Relaxed structures from a DFT study of these cases:
- Ti on Ga's site with added H near the interface of amorphous Al2O3 on β-Ga2O3(-201)
- Ti on Ga's site near the interface of amorphous Al2O3 on β-Ga2O3(-201)

They can include metastable forms and reference structures, such as a clean host or a free molecule. Learned potentials proposed many of the starting structures, and made any amorphous part.

A periodic cell (Al48Ga59HO162Ti), relaxed in r2SCAN:
271
Lattice="10.5862 0 0 0.3246 10.5813 0 0 0 25.3893" pbc="T T T"
Al 0.459 9.923 0.037
Ga 5.967 8.671 0.129
Ga 3.675 6.648 0.22
Ga 9.879 2.238 0.349
Ga 7.829 0.131 0.42
Ga 1.687 4.225 0.45
O 3.377 4.845 0.818
O 5.446 6.929 0.781
O 7.604 9.063 1.037
O 0.982 2.658 1.087
O 0.393 5.502 1.071
O 4.762 9.943 1.101
O 9.59 0.456 1.185
O 3.883 1.903 1.233
O 6.205 4.005 1.156
O 8.381 6.117 1.153
O 6.654 1.421 1.258
O 2.604 7.685 1.279
O 10.486 8.481 1.312
O 1.847 10.419 1.317
O 8.804 3.371 1.393
Ga 6.459 5.868 2.011
Ga 4.343 3.746 2.078
Ga 2.078 1.589 2.23
Ga 1.037 7.178 2.248
Ga 8.69 8.011 2.185
Ga 3.211 9.264 2.167
Ga 5.072 0.779 2.412
Ga 7.273 2.88 2.479
Ga 9.38 4.93 2.466
Ga 10.844 10.098 2.64
O 4.944 5.291 3.113
O 7.122 7.344 3.148
O 2.763 3.197 3.154
O 9.885 6.699 3.248
O 3.321 0.38 3.288
O 5.512 2.504 3.327
O 7.672 4.615 3.351
O 2.075 6.011 3.404
O 4.294 8.171 3.395
O 1.49 8.818 3.412
O 0.632 1.064 3.495
O 9.259 9.43 3.462
O 6.461 10.243 3.5
O 8.331 1.747 3.595
O 10.516 3.91 3.556
Ga 3.787 6.479 3.929
Ga 5.989 8.523 4.003
Ga 1.654 4.343 4.056
Ga 7.794 0.086 4.161
Ga 10.01 2.251 4.155
Ga 3.198 0.525 5.143
Ga 9.739 6.869 5.118
Ga 5.398 2.619 5.185
Ga 7.574 4.739 5.2
Ga 1.396 8.928 5.265
O 4.9 0.94 5.722
O 9.27 5.192 5.731
O 0.839 7.244 5.698
O 3.092 9.43 5.708
O 7.09 3.056 5.752
O 3.672 6.589 5.829
O 4.238 3.816 5.894
O 1.473 4.47 5.911
O 6.422 5.938 5.908
O 8.602 8.042 5.947
O 5.869 8.713 5.878
O 7.69 0.248 6.001
O 2.065 1.709 5.961
O 9.871 2.376 6.002
O 10.807 10.142 6.004
Ga 4.862 5.358 6.893
Ga 1.903 6.206 6.911
Ga 7.052 7.466 6.95
Ga 4.114 8.338 6.897
Ga 0.505 1.135 6.986
Ga 8.107 2.017 7.03
Ga 2.693 3.241 6.958
Ga 10.294 4.135 6.994
Ga 9.222 9.578 6.987
Ga 6.254 10.467 6.983
O 2.442 7.856 7.785
O 3.108 4.941 7.894
O 5.338 7.114 7.899
O 9.319 0.765 8.01
O 6.544 1.433 8.018
O 0.92 2.896 7.994
O 8.731 3.566 8.025
O 0.373 5.654 8.019
O 7.454 9.218 7.992
O 4.71 9.858 7.995
O 1.541 0.085 8.232
O 3.73 2.173 8.214
O 5.888 4.314 8.217
O 8.092 6.409 8.225
O 10.239 8.517 8.235
Ga 1.353 8.982 8.726
Ga 3.25 0.493 8.768
Ga 5.403 2.64 8.807
Ga 7.571 4.754 8.823
Ga 9.782 6.83 8.798
H 3.484 6.776 9.263
Ga 3.105 5.247 9.792
Ga 5.055 7.128 9.793
Ga 9.204 0.892 9.863
Ga 0.841 3.071 9.851
Ga 7.308 9.304 9.854
O 0.315 1.379 10.403
O 2.531 3.563 10.398
O 6.76 7.639 10.419
O 9.007 9.791 10.412
O 3.113 0.622 10.637
O 8.047 2.09 10.645
O 4.801 5.447 10.579
O 1.262 9.078 10.614
O 6.178 10.533 10.633
O 5.299 2.71 10.678
O 10.242 4.23 10.653
O 7.527 4.879 10.698
O 9.677 6.989 10.674
O 1.826 6.344 10.814
O 3.986 8.42 10.781
Ga 1.343 0.31 11.629
Ga 6.491 1.489 11.636
Ga 3.534 2.442 11.645
Ga 8.687 3.631 11.649
Ga 0.206 5.739 11.742
Ga 7.851 6.623 11.696
Ti 2.461 7.845 11.681
Ga 10.049 8.741 11.666
Ga 4.649 10.028 11.699
Ga 5.742 4.477 11.824
O 1.983 1.839 12.621
O 10.683 10.304 12.597
O 4.718 1.149 12.732
O 8.495 8.168 12.652
O 2.825 9.635 12.716
O 6.95 3.274 12.769
O 4.143 3.898 12.764
O 9.13 5.428 12.796
O 6.367 6.045 12.802
O 0.68 7.595 12.833
O 7.51 0.44 12.858
O 9.711 2.583 12.857
O 1.296 4.689 12.895
O 5.666 8.907 12.879
O 3.466 6.833 12.999
Ga 9.208 0.903 13.366
Ga 0.818 3.003 13.414
Ga 7.36 9.346 13.441
Ga 2.975 5.109 13.497
Ga 5.188 7.256 13.508
Al 4.653 1.217 14.535
Al 2.772 9.751 14.483
Al 6.89 3.375 14.571
Al 9.133 5.508 14.617
Al 0.554 7.659 14.644
O 6.283 1.757 15.016
O 4.435 10.16 14.968
O 8.545 3.886 15.093
O 0.184 5.986 15.137
O 1.272 0.27 15.164
O 9.074 0.988 15.202
O 0.734 2.934 15.242
O 5.666 4.526 15.238
O 2.16 8.247 15.198
O 2.884 5.061 15.303
O 8.008 6.687 15.343
O 7.255 9.491 15.279
O 3.513 2.312 15.379
O 5.322 7.37 15.351
O 9.971 8.77 15.422
Al 6.431 6.068 15.948
Al 1.844 1.732 16.041
Al 7.291 0.68 16.137
Al 4.061 3.894 16.126
Al 9.631 2.747 16.231
Al 5.553 9.057 16.192
Al 10.483 10.369 16.2
Al 1.351 5.158 16.468
Al 8.448 8.296 16.45
Al 2.334 8.315 17.007
O 5.635 0.134 17.08
O 0.096 1.39 17.148
O 7.958 2.272 17.067
O 10.467 4.184 17.204
O 3.943 9.054 17.285
O 8.713 10.213 17.256
O 6.924 5.245 17.42
O 1.494 6.783 17.365
O 6.742 8.085 17.361
O 2.634 4.16 17.454
O 1.029 9.47 17.469
O 2.594 1.041 17.569
O 5.085 3.508 17.688
O 9.303 7.19 17.723
Al 4.084 0.147 17.936
Al 6.968 3.401 18.112
Al 1.064 0.436 18.309
Al 8.209 5.935 18.385
Al 3.799 4.105 18.745
Al 0.317 7.41 18.709
Al 7.787 0.525 18.843
Al 10.212 4.094 18.938
O 8.459 4.244 19.007
Al 6.62 8.261 19.135
O 6.622 1.903 19.182
O 10.699 5.737 19.572
O 2.101 7.903 19.627
O 4.363 0.436 19.683
O 4.165 5.554 19.673
O 7.476 6.797 19.739
O 4.917 8.33 19.727
O 7.539 9.622 19.727
O 9.145 0.677 19.901
O 0.463 2.86 19.87
O 10.295 8.576 19.937
O 1.167 0.163 19.975
O 3.482 2.927 20.021
Al 3.601 7.168 20.129
Al 5.21 2.056 20.292
Al 1.935 3.055 20.837
Al 4.407 9.704 20.81
Al 10.525 1.262 20.92
Al 1.227 9.094 20.864
Al 9.053 9.592 20.884
O 5.812 3.71 20.976
Al 0.323 5.81 21.32
Al 5.025 5.288 21.35
Al 7.983 6.483 21.411
O 1.661 4.647 21.683
O 9.238 5.226 21.847
O 4.082 6.849 21.814
O 2.91 9.413 21.78
O 8.642 8.02 21.939
O 10.597 10.226 21.935
O 5.396 1.464 21.986
O 1.568 1.81 21.97
O 0.905 7.315 22.008
O 6.403 6.226 22.089
O 5.542 9.305 22.094
O 9.494 2.196 22.243
O 8.142 10.54 22.325
Al 6.159 0.057 22.754
Al 5.609 3.124 22.772
O 4.288 4.395 22.776
Al 5.479 7.631 22.838
Al 8.892 3.722 22.902
Al 9.257 0.634 23.226
Al 2.648 4.746 23.183
O 7.195 3.692 23.497
Al 3.1 9.398 23.57
Al 1.737 1.705 23.693
Al 0.978 7.359 23.742
Al 8.623 8.275 23.689
O 6.914 7.948 24.001
O 3.055 0.518 24.109
O 2.061 3.392 24.161
O 2.191 6.121 24.221
O 9.865 7.026 24.245
O 4.264 8.147 24.196
O 1.522 8.941 24.27
O 0.236 1.012 24.367
O 5.277 2.405 24.414
O 9.761 4.13 24.407
O 9.41 9.712 24.411
O 6.201 10.484 24.508
O 8.261 1.653 24.675
Al 4.493 0.96 25.148
Al 6.827 2.867 25.153
Al 9.581 5.639 25.295

A periodic cell (Al48Ga59HO162Ti, charge -2, net moment 2 μB), relaxed in r2SCAN:
271
Lattice="10.5862 0 0 0.3246 10.5813 0 0 0 25.3893" pbc="T T T"
Al 0.459 9.918 0.042
Ga 5.964 8.673 0.128
Ga 3.678 6.642 0.229
Ga 7.827 0.135 0.421
Ga 9.876 2.231 0.353
Ga 1.688 4.218 0.462
O 3.384 4.837 0.795
O 5.451 6.928 0.762
O 7.611 9.06 1.013
O 0.983 2.644 1.069
O 6.203 4.007 1.144
O 0.399 5.501 1.053
O 8.383 6.116 1.137
O 4.763 9.947 1.083
O 9.588 0.456 1.174
O 6.654 1.428 1.239
O 3.883 1.901 1.224
O 2.599 7.692 1.26
O 10.489 8.487 1.297
O 1.844 10.419 1.306
O 8.79 3.375 1.366
Ga 6.459 5.869 2.011
Ga 4.343 3.747 2.078
Ga 2.076 1.588 2.233
Ga 8.69 8.014 2.186
Ga 3.208 9.264 2.172
Ga 1.039 7.184 2.253
Ga 5.064 0.782 2.42
Ga 7.269 2.884 2.482
Ga 9.374 4.936 2.468
Ga 10.843 10.101 2.646
O 2.755 3.204 3.133
O 4.94 5.296 3.099
O 7.12 7.348 3.133
O 9.885 6.705 3.236
O 3.317 0.38 3.282
O 5.509 2.509 3.32
O 7.666 4.619 3.342
O 2.082 6.007 3.386
O 4.299 8.166 3.376
O 1.492 8.82 3.407
O 9.254 9.436 3.448
O 0.627 1.069 3.485
O 10.52 3.905 3.534
O 6.466 10.239 3.48
O 8.335 1.745 3.578
Ga 3.79 6.478 3.944
Ga 5.989 8.521 4.013
Ga 1.654 4.346 4.063
Ga 7.791 0.089 4.17
Ga 10.008 2.254 4.166
Ga 3.194 0.534 5.15
Ga 9.729 6.873 5.121
Ga 5.388 2.634 5.19
Ga 7.561 4.75 5.203
Ga 1.395 8.929 5.275
O 4.906 0.944 5.704
O 7.089 3.058 5.74
O 9.267 5.187 5.713
O 0.839 7.238 5.68
O 3.097 9.431 5.689
O 3.664 6.598 5.833
O 4.226 3.832 5.893
O 1.464 4.472 5.913
O 6.407 5.949 5.905
O 8.593 8.051 5.946
O 5.867 8.722 5.881
O 7.688 0.256 6.006
O 2.056 1.72 5.959
O 9.864 2.378 6.008
O 10.801 10.148 6.001
Ga 4.846 5.375 6.915
Ga 1.892 6.212 6.924
Ga 4.108 8.348 6.909
Ga 0.503 1.138 6.997
Ga 8.1 2.024 7.039
Ga 2.685 3.255 6.97
Ga 10.283 4.139 7.002
Ga 7.04 7.474 6.96
Ga 9.22 9.579 6.997
Ga 6.25 10.478 6.991
O 2.422 7.877 7.76
O 3.095 4.956 7.908
O 5.326 7.125 7.91
O 9.316 0.768 8.021
O 6.537 1.446 8.019
O 0.913 2.898 8.004
O 8.719 3.573 8.027
O 0.351 5.662 8.005
O 7.452 9.225 8.001
O 4.703 9.88 7.979
O 1.539 0.087 8.236
O 3.73 2.177 8.201
O 5.882 4.321 8.212
O 8.088 6.409 8.214
O 10.238 8.518 8.24
Ga 3.246 0.501 8.779
Ga 5.393 2.653 8.813
Ga 7.56 4.763 8.829
Ga 9.775 6.832 8.812
Ga 1.353 8.982 8.75
H 3.449 6.816 9.293
Ga 3.049 5.292 9.826
Ga 5.016 7.176 9.82
Ga 9.211 0.885 9.876
Ga 0.847 3.067 9.867
Ga 7.314 9.296 9.868
O 0.316 1.375 10.431
O 2.539 3.548 10.402
O 6.773 7.63 10.424
O 9.011 9.789 10.44
O 3.12 0.675 10.637
O 4.779 5.467 10.584
O 1.235 9.107 10.622
O 6.209 10.549 10.644
O 8.058 2.082 10.668
O 5.309 2.724 10.684
O 10.227 4.204 10.665
O 7.511 4.867 10.704
O 9.624 6.983 10.678
O 4.066 8.516 10.719
O 1.732 6.267 10.76
Ga 1.362 0.297 11.638
Ga 6.496 1.494 11.644
Ga 3.532 2.439 11.639
Ga 8.687 3.629 11.661
Ga 0.217 5.731 11.734
Ga 7.854 6.621 11.688
Ti 2.448 7.864 11.691
Ga 10.059 8.72 11.676
Ga 4.661 10.02 11.679
Ga 5.733 4.482 11.805
O 10.705 10.278 12.642
O 4.742 1.156 12.738
O 1.992 1.829 12.653
O 8.499 8.158 12.677
O 2.889 9.691 12.713
O 6.947 3.27 12.776
O 4.151 3.886 12.777
O 9.12 5.395 12.805
O 6.379 6.032 12.818
O 0.61 7.522 12.833
O 7.513 0.446 12.89
O 9.706 2.578 12.89
O 1.287 4.676 12.936
O 5.674 8.915 12.916
O 3.478 6.821 13.021
Ga 9.221 0.889 13.366
Ga 0.822 2.991 13.42
Ga 7.367 9.342 13.438
Ga 2.978 5.109 13.482
Ga 5.19 7.25 13.49
Al 4.661 1.213 14.525
Al 2.784 9.75 14.462
Al 6.889 3.366 14.562
Al 9.136 5.488 14.611
Al 0.543 7.64 14.619
O 6.286 1.754 15.043
O 4.439 10.164 14.997
O 8.537 3.872 15.122
O 1.282 0.25 15.187
O 9.082 0.981 15.214
O 5.668 4.512 15.248
O 10.764 5.974 15.162
O 2.151 8.244 15.175
O 0.736 2.915 15.26
O 2.884 5.047 15.305
O 7.267 9.484 15.289
O 3.521 2.3 15.391
O 8.018 6.671 15.356
O 5.333 7.362 15.353
O 9.979 8.756 15.429
Al 6.433 6.056 15.937
Al 1.855 1.719 16.041
Al 7.306 0.66 16.13
Al 4.061 3.889 16.118
Al 9.639 2.726 16.235
Al 5.563 9.046 16.183
Al 10.494 10.355 16.196
Al 8.455 8.287 16.443
Al 1.354 5.147 16.458
Al 2.339 8.303 16.973
O 5.652 0.113 17.102
O 7.973 2.242 17.106
O 0.1 1.369 17.162
O 10.47 4.172 17.212
O 3.944 9.036 17.285
O 8.726 10.197 17.259
O 6.92 5.241 17.424
O 1.513 6.774 17.368
O 6.753 8.076 17.365
O 2.631 4.15 17.46
O 1.035 9.443 17.479
O 2.6 1.026 17.575
O 5.087 3.501 17.694
O 9.312 7.186 17.727
Al 4.089 0.129 17.93
Al 6.969 3.398 18.114
Al 1.072 0.414 18.307
Al 8.206 5.94 18.379
Al 3.799 4.102 18.743
Al 0.33 7.419 18.701
Al 7.795 0.541 18.822
Al 10.214 4.1 18.939
O 8.46 4.253 19.011
Al 6.627 8.273 19.129
O 6.621 1.908 19.193
O 10.709 5.741 19.571
O 2.1 7.898 19.643
O 4.36 0.435 19.679
O 4.168 5.553 19.669
O 7.478 6.805 19.737
O 4.92 8.333 19.719
O 7.545 9.635 19.719
O 9.149 0.684 19.891
O 0.463 2.868 19.876
O 10.296 8.579 19.934
O 1.169 0.161 19.976
O 3.48 2.929 20.024
Al 3.607 7.168 20.12
Al 5.206 2.057 20.29
Al 1.933 3.061 20.842
Al 4.409 9.704 20.807
Al 10.527 1.265 20.915
Al 1.225 9.09 20.871
Al 9.053 9.603 20.876
O 5.81 3.713 20.974
Al 5.027 5.29 21.349
Al 0.326 5.817 21.319
Al 7.985 6.492 21.409
O 1.663 4.654 21.683
O 9.238 5.232 21.835
O 4.09 6.854 21.803
O 2.915 9.418 21.78
O 8.641 8.029 21.936
O 10.597 10.231 21.927
O 5.391 1.465 21.98
O 1.569 1.812 21.97
O 0.9 7.326 22.007
O 6.405 6.228 22.084
O 5.558 9.305 22.075
O 9.495 2.201 22.232
O 8.144 10.555 22.309
Al 6.162 0.06 22.746
Al 5.608 3.124 22.774
O 4.287 4.396 22.769
Al 5.481 7.638 22.835
Al 8.89 3.724 22.895
Al 9.256 0.639 23.227
Al 2.648 4.746 23.19
O 7.195 3.691 23.488
Al 3.1 9.404 23.573
Al 1.737 1.707 23.696
Al 0.977 7.362 23.744
Al 8.624 8.272 23.692
O 6.914 7.951 23.99
O 3.059 0.524 24.102
O 2.062 3.392 24.157
O 2.194 6.131 24.202
O 9.864 7.023 24.235
O 4.269 8.161 24.177
O 1.52 8.947 24.259
O 0.235 1.009 24.355
O 5.281 2.403 24.407
O 9.764 4.138 24.385
O 9.413 9.712 24.396
O 6.202 10.485 24.492
O 8.264 1.648 24.657
Al 4.499 0.955 25.153
Al 6.831 2.866 25.16
Al 9.584 5.634 25.291

A periodic cell (Al48Ga59HO162Ti, charge +1, net moment 1 μB), relaxed in r2SCAN:
271
Lattice="10.5862 0 0 0.3246 10.5813 0 0 0 25.3893" pbc="T T T"
Al 0.461 9.934 0.022
Ga 5.971 8.677 0.124
Ga 3.68 6.656 0.211
Ga 9.879 2.256 0.341
Ga 7.827 0.141 0.413
Ga 1.69 4.234 0.438
O 3.377 4.856 0.825
O 5.447 6.94 0.789
O 7.602 9.076 1.042
O 0.983 2.674 1.089
O 0.397 5.514 1.073
O 4.765 9.949 1.102
O 9.59 0.468 1.177
O 3.882 1.91 1.236
O 6.207 4.017 1.159
O 8.387 6.131 1.16
O 6.652 1.429 1.267
O 2.612 7.688 1.281
O 10.487 8.49 1.306
O 1.849 10.429 1.309
O 8.816 3.381 1.412
Ga 6.458 5.88 2.016
Ga 4.342 3.758 2.081
Ga 2.08 1.599 2.223
Ga 1.039 7.182 2.232
Ga 8.692 8.02 2.179
Ga 3.214 9.274 2.155
Ga 5.072 0.787 2.41
Ga 7.272 2.894 2.475
Ga 9.385 4.943 2.47
Ga 10.842 10.11 2.619
O 4.943 5.303 3.133
O 2.769 3.204 3.168
O 7.124 7.353 3.159
O 3.318 0.382 3.291
O 5.507 2.521 3.332
O 9.895 6.713 3.253
O 7.669 4.634 3.356
O 2.069 6.032 3.429
O 4.284 8.19 3.419
O 1.49 8.83 3.397
O 0.632 1.071 3.489
O 9.264 9.441 3.458
O 6.451 10.255 3.516
O 8.321 1.768 3.608
O 10.521 3.932 3.576
Ga 3.783 6.495 3.941
Ga 5.988 8.53 4.005
Ga 7.795 0.097 4.143
Ga 10.012 2.262 4.136
Ga 1.663 4.356 4.061
Ga 3.19 0.527 5.14
Ga 9.752 6.889 5.116
Ga 5.379 2.647 5.182
Ga 7.564 4.77 5.197
Ga 1.377 8.962 5.228
O 4.886 0.965 5.724
O 9.263 5.219 5.734
O 0.842 7.292 5.742
O 7.064 3.095 5.769
O 3.057 9.444 5.753
O 2.062 1.726 5.95
O 4.232 3.84 5.947
O 1.5 4.497 5.933
O 3.665 6.609 5.862
O 8.601 8.06 5.935
O 5.855 8.705 5.896
O 7.681 0.263 5.99
O 9.871 2.398 5.99
O 6.414 5.958 5.952
O 10.793 10.17 5.979
Ga 4.855 5.383 6.924
Ga 1.899 6.242 6.935
Ga 7.058 7.492 6.943
Ga 4.095 8.356 6.92
Ga 0.502 1.148 6.962
Ga 8.109 2.028 7
Ga 2.681 3.25 6.957
Ga 10.293 4.151 6.973
Ga 9.224 9.594 6.963
Ga 6.251 10.483 6.961
O 9.317 0.781 7.993
O 6.55 1.445 8.006
O 0.922 2.914 7.985
O 8.734 3.573 8.013
O 3.115 5.034 7.979
O 0.36 5.662 8.008
O 5.27 7.12 7.97
O 2.525 7.786 7.961
O 7.45 9.23 7.981
O 4.718 9.885 7.982
O 1.544 0.095 8.199
O 3.721 2.202 8.214
O 8.079 6.431 8.22
O 10.246 8.527 8.202
O 5.857 4.361 8.272
Ga 3.245 0.509 8.75
Ga 1.357 8.994 8.705
Ga 5.41 2.648 8.773
Ga 7.579 4.762 8.787
Ga 9.78 6.849 8.78
Ga 9.194 0.917 9.841
Ga 0.785 3.052 9.836
Ga 2.949 5.139 9.812
Ga 5.185 7.292 9.804
Ga 7.343 9.371 9.835
O 0.297 1.377 10.404
O 2.49 3.472 10.405
O 6.863 7.689 10.421
O 9.022 9.823 10.412
O 3.121 0.645 10.619
O 8.038 2.115 10.624
O 5.306 2.783 10.648
O 10.212 4.239 10.63
O 4.579 5.687 10.583
O 1.792 6.312 10.646
O 4.033 8.478 10.605
O 1.197 9.155 10.564
O 6.189 10.577 10.608
O 7.465 4.886 10.665
O 9.666 6.994 10.656
Ga 1.339 0.31 11.613
Ga 6.498 1.517 11.639
Ga 3.537 2.392 11.637
Ti 2.39 7.923 11.596
Ga 4.659 10.009 11.638
Ga 8.677 3.642 11.651
Ga 5.76 4.47 11.709
Ga 0.233 5.749 11.698
Ga 7.91 6.631 11.688
Ga 10.056 8.757 11.651
H 4.051 6.25 11.863
O 1.991 1.816 12.634
O 10.713 10.284 12.627
O 4.742 1.16 12.705
O 6.951 3.283 12.746
O 4.163 3.91 12.668
O 6.369 6.038 12.7
O 8.523 8.175 12.663
O 2.887 9.631 12.668
O 7.529 0.448 12.836
O 9.715 2.574 12.832
O 9.132 5.413 12.769
O 3.666 6.641 12.755
O 0.674 7.534 12.786
O 5.691 8.899 12.839
O 1.314 4.671 12.854
Ga 9.225 0.896 13.361
Ga 0.813 2.989 13.397
Ga 7.379 9.363 13.425
Ga 2.979 5.012 13.513
Ga 5.296 7.258 13.526
Al 2.796 9.758 14.439
Al 4.671 1.221 14.516
Al 6.898 3.385 14.553
Al 9.139 5.501 14.6
Al 0.559 7.647 14.604
O 4.457 10.162 14.934
O 6.298 1.764 14.997
O 1.298 0.266 15.139
O 8.557 3.88 15.072
O 0.194 5.974 15.11
O 2.188 8.229 15.126
O 9.088 0.986 15.191
O 0.751 2.941 15.225
O 5.678 4.544 15.222
O 3.529 2.332 15.345
O 2.913 5.09 15.293
O 8.004 6.683 15.31
O 5.316 7.365 15.341
O 7.26 9.49 15.261
O 9.989 8.761 15.398
Al 1.859 1.73 16.02
Al 6.446 6.079 15.974
Al 7.305 0.686 16.128
Al 4.084 3.897 16.13
Al 9.642 2.744 16.224
Al 5.563 9.071 16.181
Al 10.499 10.363 16.182
Al 8.466 8.299 16.442
Al 1.352 5.159 16.463
Al 2.346 8.315 16.957
O 5.644 0.135 17.063
O 0.114 1.386 17.123
O 7.971 2.269 17.056
O 10.477 4.182 17.194
O 3.952 9.057 17.25
O 8.722 10.202 17.237
O 1.505 6.79 17.332
O 6.743 8.066 17.336
O 2.652 4.168 17.43
O 6.951 5.236 17.42
O 1.052 9.47 17.436
O 2.611 1.045 17.547
O 5.099 3.514 17.676
O 9.316 7.186 17.704
Al 4.095 0.147 17.928
Al 6.985 3.396 18.114
Al 1.081 0.435 18.292
Al 8.237 5.927 18.389
Al 3.808 4.106 18.738
Al 0.337 7.413 18.7
Al 7.793 0.519 18.836
Al 10.226 4.086 18.932
O 8.476 4.232 19.005
Al 6.625 8.251 19.121
O 6.628 1.897 19.169
O 10.705 5.735 19.556
O 2.099 7.892 19.616
O 4.371 0.434 19.672
O 4.173 5.556 19.661
O 7.489 6.793 19.729
O 4.919 8.331 19.709
O 7.545 9.614 19.708
O 9.151 0.675 19.889
O 0.478 2.852 19.855
O 10.3 8.576 19.922
O 1.174 0.157 19.957
O 3.489 2.924 20.005
Al 3.604 7.167 20.12
Al 5.218 2.054 20.285
Al 1.945 3.053 20.831
Al 4.413 9.702 20.801
Al 10.534 1.26 20.909
Al 1.231 9.091 20.855
Al 9.059 9.59 20.875
O 5.817 3.71 20.964
Al 5.032 5.29 21.341
Al 0.33 5.81 21.309
Al 7.989 6.485 21.407
O 1.666 4.647 21.671
O 9.245 5.228 21.841
O 4.088 6.851 21.803
O 2.915 9.411 21.769
O 8.647 8.023 21.931
O 10.602 10.227 21.924
O 5.399 1.465 21.98
O 1.574 1.806 21.96
O 0.909 7.316 21.999
O 6.408 6.229 22.081
O 5.546 9.305 22.087
O 9.499 2.2 22.235
O 8.145 10.543 22.315
Al 6.162 0.058 22.749
Al 5.61 3.126 22.764
O 4.291 4.396 22.764
Al 5.484 7.631 22.831
Al 8.894 3.725 22.898
Al 9.26 0.639 23.215
Al 2.651 4.749 23.172
O 7.195 3.698 23.49
Al 3.103 9.399 23.56
Al 1.74 1.708 23.684
Al 0.979 7.362 23.734
Al 8.626 8.281 23.681
O 6.918 7.952 23.998
O 3.057 0.52 24.104
O 2.064 3.396 24.154
O 2.192 6.121 24.217
O 9.867 7.031 24.24
O 4.267 8.146 24.192
O 1.524 8.944 24.263
O 0.237 1.02 24.361
O 5.273 2.413 24.41
O 9.756 4.133 24.413
O 9.409 9.721 24.405
O 6.204 10.491 24.506
O 8.258 1.667 24.677
Al 4.491 0.966 25.143
Al 6.822 2.878 25.144
Al 9.582 5.648 25.295
